Simulation summary

Q: What does PBE0-D3(BJ)//ωB97X-D3(BJ) give for ion-pair production in the gas phase (e + Sb(CF3)2 → CF3⁺ + Sb(CF3)⁻ + e) (remark: not checked against measurements)?
A: The thermochemical threshold energy at 0 K is 9.38 eV.

Task: estimate the B2GP-PLYP-D3(BJ)//ωB97X-D3(BJ) result for the gas-phase dissociative ionization e⁻ + TiCl3(acac) → TiCl2(acac)⁺ + Cl + 2 e⁻ (acac: acetylacetonato) (remark: not checked against measurements).
Answer: thermochemical threshold energy at 0 K 9.93 eV

Task: estimate the r2SCAN-D4//ωB97X-D3(BJ) result for the gas-phase dissociative electron attachment e⁻ + Sn(tBu)(NMe2) → Sn(tBu) + NMe2⁻ (remark: not checked against measurements).
Answer: thermochemical threshold energy at 0 K 2.10 eV

Q: What does B2GP-PLYP-D3(BJ)//ωB97X-D3(BJ) give for the ionizing electron–IrF(CO)2 collision producing IrF(CO) + CO⁺ + 2e in the gas phase (remark: not checked against measurements; includes a large, rough spin-orbit shift)?
A: The thermochemical threshold energy at 0 K is 16.83 eV.

Task: estimate the ωB97M-V//ωB97X-D3(BJ) result for the reaction SiHF2Cl(g) + e⁻ → SiHFCl(g) + F⁻(g) (remark: not checked against measurements).
Answer: thermochemical threshold energy at 0 K 3.50 eV

Task: estimate the PBE0-D3(BJ)//ωB97X-D3(BJ) result for electron-induced heterolytic cleavage of gas-phase CaF into the Ca cation and the F anion (remark: not checked against measurements).
Answer: thermochemical threshold energy at 0 K 8.31 eV

Q: What does ωB97M-V//ωB97X-D3(BJ) give for the gas-phase dissociative electron attachment e⁻ + RuEt(CO)2 → Ru(CO)2 + C2H5⁻ (remark: not checked against measurements)?
A: The thermochemical threshold energy at 0 K is 2.87 eV.

Q: What does r2SCAN-D4//ωB97X-D3(BJ) give for the H-loss channel forming P(CF3)⁻ in DEA to gaseous PH(CF3) (remark: not checked against measurements)?
A: The thermochemical threshold energy at 0 K is 1.45 eV.

Task: estimate the PBE0-D3(BJ)//ωB97X-D3(BJ) result for the gas-phase dissociative ionization e⁻ + ZrCpCl3 → ZrCpCl2 + Cl⁺ + 2 e⁻ (remark: not checked against measurements).
Answer: thermochemical threshold energy at 0 K 17.65 eV

Q: What does ωB97M-V//ωB97X-D3(BJ) give for the gas-phase dissociative electron attachment e⁻ + SnF3Cl → SnF3⁻ + Cl (remark: not checked against measurements)?
A: The thermochemical threshold energy at 0 K is -0.59 eV.

Q: What does CCSD(T)//ωB97X-D3(BJ) give for the gas-phase dissociative ionization e⁻ + SiMe(OEt)2 → Si(OEt)2⁺ + CH3 + 2 e⁻ (remark: not checked against measurements)?
A: The thermochemical threshold energy at 0 K is 10.06 eV.

Q: What does CCSD(T)//ωB97X-D3(BJ) give for the gas-phase dissociative ionization e⁻ + TiCl2(NH2)2 → TiCl2(NH2) + NH2⁺ + 2 e⁻ (remark: not checked against measurements; some of this molecule's thresholds have a large triples correction)?
A: The thermochemical threshold energy at 0 K is 14.73 eV.